First-principles data

r²SCAN predicts that monoclinic CoGeS (P21) has a band gap pressure coefficient of 3.8 meV/GPa, a theoretical ∂E_g/∂(ln V) of -0.52 eV, a theoretical direct-gap volume deformation potential a_V of -0.86 eV and a B of 137 GPa.
r²SCAN gives rhombohedral YOF (R-3m) a band gap pressure coefficient of 13.1 meV/GPa, a theoretical ∂E_g/∂(ln V) of -1.92 eV, a theoretical direct-gap volume deformation potential a_V of -1.92 eV and a B of 146 GPa.
r²SCAN gives monoclinic CuGaTeS (Cc) a band gap pressure coefficient of 72.5 meV/GPa, a theoretical ∂E_g/∂(ln V) of -4.88 eV, a theoretical direct-gap volume deformation potential a_V of -4.88 eV and a B of 67.4 GPa.
r²SCAN+rVV10 gives monoclinic C10H11Cl2NO2 (Pc) a band gap pressure coefficient of -146 meV/GPa, a theoretical ∂E_g/∂(ln V) of 1.68 eV, a theoretical direct-gap volume deformation potential a_V of 1.68 eV and a B of 11.5 GPa.
r²SCAN gives monoclinic TiGe2O6 (C2/c) a band gap pressure coefficient of 16.4 meV/GPa, a theoretical ∂E_g/∂(ln V) of -1.56 eV, a theoretical direct-gap volume deformation potential a_V of -2.03 eV and a B of 95.4 GPa.
r²SCAN+rVV10 predicts that trigonal C8H2I3NO4Pb (P31) has a band gap pressure coefficient of 5.0 meV/GPa, a theoretical ∂E_g/∂(ln V) of -0.11 eV, a theoretical direct-gap volume deformation potential a_V of -0.11 eV and a B of 22.8 GPa.
r²SCAN+U gives szmikite (MnSO4·H2O) a band gap pressure coefficient of 25.7 meV/GPa, a theoretical ∂E_g/∂(ln V) of -1.05 eV, a theoretical direct-gap volume deformation potential a_V of -1.25 eV, a fractional change in magnetic moment per fractional change in volume of 0.02 and a B of 40.9 GPa.
r²SCAN gives orthorhombic KBeP (Pnma) a band gap pressure coefficient of -36.1 meV/GPa, a theoretical ∂E_g/∂(ln V) of 0.98 eV, a theoretical direct-gap volume deformation potential a_V of -3.07 eV and a B of 27.2 GPa.